Task: estimate the r2SCAN result for the (100) surface of MgCdBr4 (I-4).
Answer: ionisation energy 7.51 eV